Computed values

LaPb$_{3}$(100) (Pm$\bar{3}$m) on Ba$_{2}$ZrO$_{4}$(001) (I4/mmm)
functional: r2SCAN+rVV10
remark: this method failed a lab check: work of separation
work of separation: 0.71 J/m²